Simulation summary

When Pd2CuZn (space group P4mm) is calculated with OFR2, the N(E) within ~0.2 eV of E_F is 0.359 states/eV per atom and the average band velocity magnitude at E_F is 6.890 10⁵ m/s.

We ran PBEsol+SOC on Cu2 Mg1 Y1 (space group P4/mmm, tetragonal) (using the MgScCu2 cell parameters) and found that its N(E) within ~0.2 eV of E_F is 0.547 states/eV per atom.

We ran r²SCAN on Ag3 Ba1 Zn1 (space group I4mm, tetragonal) and found that its N(E) within ~0.2 eV of E_F is 0.383 states/eV per atom.

We ran PBEsol on Ag1 La1 Zn2 (space group Fm-3m, cubic) and found that its N(E) within ~0.2 eV of E_F is 0.397 states/eV per atom, its average band velocity magnitude at E_F is 4.816 10⁵ m/s, its direction-averaged Drude plasma frequency is 3.494 eV and its directionally averaged resistivity–mean free path product is 22.34 10⁻¹⁶ Ω m².

We ran rVV10 on Se1 Ta2 (space group P4/nmm, tetragonal) (uniaxial strain ∥ [110]: -1.6%) and found that its N(E) within ~0.2 eV of E_F is 0.714 states/eV per atom, its E_strain is 3.802 meV/atom and its σ (uniaxial, tension positive) is -3.763 GPa.

When Cu1 V1 (space group Cmmm, orthorhombic) (using the VIr cell parameters) is calculated with BEEF-vdW, the N(E) within ~0.2 eV of E_F is 1.355 states/eV per atom and the average band velocity magnitude at E_F is 1.829 10⁵ m/s.

When Mo1 N2 Ta1 (space group Pmm2, orthorhombic) is calculated with LDA+SOC, the N(E) within ~0.2 eV of E_F is 0.385 states/eV per atom and the average band velocity magnitude at E_F is 4.387 10⁵ m/s.

When Rh1 V1 (space group P2/m, monoclinic) ((001) biaxial strain, ε = +1%) is calculated with HSE06, the N(E) within ~0.2 eV of E_F is 0.446 states/eV per atom, the E_strain is 3.095 meV/atom and the average in-plane stress (σ_xx + σ_yy)/2 (tensile > 0) is 3.938 GPa.